DFT results

Q: What does r²SCAN give for AlN (space group P6_3mc) doped with 6.7×10²⁰ cm⁻³ of Te replacing 1.39% of the N atoms (periodic array of neutral dopants, at the undoped r2SCAN lattice, a competing form, site symmetry 3m) (remark: not checked against measurements)?
A: The energy relative to the preferred form with site symmetry m is 0.44 eV, the mean nearest-neighbor distance of Te is 2.436 Å, the shortest nearest-neighbor distance of Te is 2.426 Å, the longest nearest-neighbor distance of Te is 2.467 Å, the displacement of Te from the lattice site is 0.07 Å and the magnetic moment per dopant is 0.92 μB.